an isolated In adatom on Cu(111) was studied in RPBE (remark: the same calculation in r2SCAN+rVV10 missed its lab check on barriers), where its hopping diffusion barrier in the easiest direction equals 0.021 eV.